Simulation summary

Calculations on the compound TiN (B1) with nitrogen richness equal to 0.5 with VASP (PBEsol) yield a fractional area of exposed {100} planes of 100 %, an average electronic work function (EWF) of 3.11 eV, a work-function variation of 0 meV and an average surface stress τ_avg of 4.50 N/m.

Calculations on fcc Mg with VASP (PBEsol) yield a fractional area of exposed {100} planes of 19.9 %, an average electronic work function (EWF) of 3.82 eV, a work-function variation of 78 meV and an average surface stress τ_avg of 0.922 N/m.

With VASP (PBEsol), we obtain for RuAl (B2) at Al richness 0.8 a fractional area of exposed {100} planes of 92.3 %, a work-function variation of 11 meV and an average surface stress τ_avg of -1.67 N/m.

Calculations on Ti3Al (L12, Al richness 0) with VASP (PBEsol) yield a fractional area of exposed {100} planes of 45.2 %, a work-function variation of 397 meV and an average surface stress τ_avg of 1.53 N/m.

Calculations on the compound AuIn2 (C1) with indium richness equal to 0.2 with our DFT code (PBE, five facets) yield a fractional area of exposed {100} planes of 0.000 %, a work-function variation of 127 meV and an average surface stress τ_avg of 0.820 N/m.

With Quantum ESPRESSO (PBE, unrelaxed), we obtain for ScIr (B2) at Ir richness 1 a fractional area of exposed {100} planes of 2.85 %, a surface share of the most exposed facets of 61.2 % and an average electronic work function (EWF) of 3.92 eV.

Calculations on the compound NbC (B1) with carbon richness equal to 0.2 with our DFT code (PBE, five facets) yield a fractional area of exposed {100} planes of 94.1 %, an average electronic work function (EWF) of 3.73 eV, a work-function variation of 162 meV and an average surface stress τ_avg of 3.75 N/m.

With our DFT code (PBE, five facets), we obtain for PtAl2 (C1) at Al richness 0.56 a fractional area of exposed {100} planes of 4.86 %, a surface share of the most exposed facets of 73.1 %, a work-function variation of 106 meV and an average surface stress τ_avg of -0.988 N/m.

Calculations on the compound YZn (B2) with zinc richness equal to 1 with VASP (PBEsol) yield a fractional area of exposed {100} planes of 13.2 %, an average electronic work function (EWF) of 3.50 eV and an average surface stress τ_avg of 0.717 N/m.

With our DFT code (PBE, five facets), we obtain for Pd3Y (L12, Y richness 0.75) a fractional area of exposed {100} planes of 36.0 %, a work-function variation of 236 meV and an average surface stress τ_avg of 0.795 N/m.

With PBE surface energies in the Wulff construction, we obtain for the compound CuZn (B2) with zinc richness equal to 0.7 a fractional area of exposed {100} planes of 15.2 % and a surface share of the most exposed facets of 41.6 %.

With PBE surface energies in the Wulff construction, we obtain for TiRe (B2) at Re richness 0.2 a fractional area of exposed {100} planes of 91.8 %.

Calculations on the compound ScCo (B2) with cobalt richness equal to 0.2 with our DFT code (PBE, five facets) yield a fractional area of exposed {100} planes of 76.4 %, an average electronic work function (EWF) of 3.30 eV and an average surface stress τ_avg of 0.268 N/m.

Calculations on the compound VOs (B2) with osmium richness equal to 1 with PBE surface energies in the Wulff construction yield a fractional area of exposed {100} planes of 12.7 %.

With VASP (PBEsol), we obtain for the compound ZrN (B1) with nitrogen richness equal to 0.5 a fractional area of exposed {100} planes of 99.1 %, an average electronic work function (EWF) of 2.47 eV and a work-function variation of 452 meV.

With our DFT code (PBE, five facets), we obtain for the compound CuPd (B2) with palladium richness equal to 1 a fractional area of exposed {100} planes of 8.83 %, a surface share of the most exposed facets of 63.1 %, a work-function variation of 133 meV and an average surface stress τ_avg of 1.40 N/m.